DFT results

Crystal & Symmetry & Theory & Result \\
\hline
Ga$_{2}$Co$_{2}$Ca & I4/mmm & DFT-r2SCAN & quadrupole coupling size (Co) 19.1 MHz; highest NQR line (Co) 4.08 MHz; field gradient Vzz (Ga) 6.26 ×10²¹ V/m²; field gradient's asymmetry (Ga) 0.00; quadrupole coupling size (Ga) 25.9 MHz; highest NQR line (Ga) 12.9 MHz \\
CsSrCrCl6 & P312 & r²SCAN+U+rVV10 & quadrupole coupling size (Sr) 34.8 MHz; highest NQR line (Sr) 5.80 MHz; field gradient Vzz (Cr) -0.196 ×10²¹ V/m²; field gradient's asymmetry (Cr) 0.00; quadrupole coupling size (Cr) 0.711 MHz; highest NQR line (Cr) 0.355 MHz \\
ZnNb$_{4}$Ta & P4/mmm & DFT-r2SCAN & quadrupole coupling size (Zn) 3.44 MHz; highest NQR line (Zn) 1.03 MHz \\
Ca2NiRh3Si4 & P-4m2 & DFT-r2SCAN & quadrupole coupling size (Ni) 2.86 MHz; highest NQR line (Ni) 1.43 MHz \\
ScMg6Zr & P4/mmm & DFT-r2SCAN & quadrupole coupling size (Zr) 7.67 MHz; highest NQR line (Zr) 2.30 MHz \\
LiKCN$_{2}$ & P2/c & DFT-r2SCAN & quadrupole coupling size (N) 0.835 MHz; highest NQR line (N) 0.654 MHz \\
Sc2Ir5B4 & Fmmm & DFT-r2SCAN & quadrupole coupling size (B) 1.12 MHz; highest NQR line (B) 0.622 MHz \\
CuYbSb & P6$_{3}$/mmc & DFT-r2SCAN & quadrupole coupling size (Sb) 96.4 MHz; highest NQR line (Sb) 28.9 MHz \\
CuAlI2Br2 & C2 & r²SCAN+rVV10 & quadrupole coupling size (Al) 0.897 MHz; highest NQR line (Al) 0.246 MHz; field gradient Vzz (I) 40.2 ×10²¹ V/m²; field gradient's asymmetry (I) 0.78; quadrupole coupling size (I) 668 MHz; highest NQR line (I) 183 MHz \\
V$_{2}$SrCs$_{3}$F$_{9}$ & P$\bar{3}$m1 & r²SCAN+U & quadrupole coupling size (V) 0.040 MHz; highest NQR line (V) 0.009 MHz \\
RuCaF$_{6}$ & P312 & DFT-r2SCAN & quadrupole coupling size (Ru) 275 MHz; highest NQR line (Ru) 82.6 MHz; field gradient Vzz (F) 14.1 ×10²¹ V/m²; field gradient's asymmetry (F) 0.28 \\
ZnTi$_{2}$Hf & P4/mmm & DFT-r2SCAN & quadrupole coupling size (Ti) 7.50 MHz; highest NQR line (Ti) 1.49 MHz; field gradient Vzz (Zn) 0.39 ×10²¹ V/m²; field gradient's asymmetry (Zn) 0.00; quadrupole coupling size (Zn) 1.14 MHz; highest NQR line (Zn) 0.342 MHz \\
LaNb2Ge2 & I4/mmm & DFT-r2SCAN & quadrupole coupling size (Nb) 22.3 MHz; highest NQR line (Nb) 3.71 MHz; field gradient Vzz (Ge) 8.86 ×10²¹ V/m²; field gradient's asymmetry (Ge) 0.00; quadrupole coupling size (Ge) 42.0 MHz; highest NQR line (Ge) 7.00 MHz \\
LuKPo$_{2}$ & P6$_{3}$/mmc & r²SCAN+rVV10 & quadrupole coupling size (Lu) 68.8 MHz; highest NQR line (Lu) 14.7 MHz; field gradient Vzz (Po) -1.40 ×10²¹ V/m²; field gradient's asymmetry (Po) 0.00 \\
CdMgSrBr$_{6}$ & P$\bar{3}$1c & r²SCAN+rVV10 & quadrupole coupling size (Mg) 0.101 MHz; highest NQR line (Mg) 0.030 MHz; field gradient Vzz (Cd) 0.54 ×10²¹ V/m²; field gradient's asymmetry (Cd) 0.00; field gradient Vzz (Br) -16.0 ×10²¹ V/m²; field gradient's asymmetry (Br) 0.31 \\
ScMgCa$_{2}$S$_{4}$ & P2/m & DFT-r2SCAN & quadrupole coupling size (Sc) 3.36 MHz; highest NQR line (Sc) 0.699 MHz \\
La3PtCu2In3 & P-62m & DFT-r2SCAN & quadrupole coupling size (Cu) 37.1 MHz; highest NQR line (Cu) 18.5 MHz; field gradient Vzz (In) 5.30 ×10²¹ V/m²; field gradient's asymmetry (In) 0.44; quadrupole coupling size (In) 99.0 MHz; highest NQR line (In) 16.2 MHz \\
BaCo$_{2}$P$_{2}$O$_{8}$ & P$\bar{3}$ & r²SCAN+U & quadrupole coupling size (Co) 20.9 MHz; highest NQR line (Co) 4.48 MHz; field gradient Vzz (P) -0.70 ×10²¹ V/m²; field gradient's asymmetry (P) 0.00 \\
GaMn$_{4}$V & C2/m & DFT-r2SCAN & quadrupole coupling size (Ga) 15.9 MHz; highest NQR line (Ga) 8.08 MHz \\
CuPd$_{3}$Sr$_{2}$Si$_{4}$ & P$\bar{4}$m2 & DFT-r2SCAN & quadrupole coupling size (Cu) 4.37 MHz; highest NQR line (Cu) 2.19 MHz \\
Al$_{2}$Zn$_{4}$MgBa & R$\bar{3}$m & DFT-r2SCAN & quadrupole coupling size (Mg) 3.23 MHz; highest NQR line (Mg) 0.968 MHz; field gradient Vzz (Al) 1.81 ×10²¹ V/m²; field gradient's asymmetry (Al) 0.00; quadrupole coupling size (Al) 6.40 MHz; highest NQR line (Al) 1.92 MHz \\
HfTiNi4Al2 & P-6m2 & DFT-r2SCAN & quadrupole coupling size (Ti) 27.8 MHz; highest NQR line (Ti) 5.97 MHz; field gradient Vzz (Al) 4.17 ×10²¹ V/m²; field gradient's asymmetry (Al) 0.00; quadrupole coupling size (Al) 14.8 MHz; highest NQR line (Al) 4.43 MHz \\
Al$_{2}$IrCa & Cmcm & DFT-r2SCAN & quadrupole coupling size (Al) 13.7 MHz; highest NQR line (Al) 4.11 MHz \\
Pb$_{2}$RaAs$_{2}$ & R$\bar{3}$m & r²SCAN+rVV10 & quadrupole coupling size (As) 48.6 MHz; highest NQR line (As) 24.3 MHz \\